Simulation summary

- the Σ3 (771)/(113)[1-10] asymmetric tilt grain boundary in fcc Rh: r²SCAN (remark: not checked against measurements) work of separation 4.51 J m⁻²
- Σ39 (752)[-111] symmetric tilt grain boundary in bcc Ta: PBEsol (remark: not checked against measurements) work of separation 4.32 J m⁻²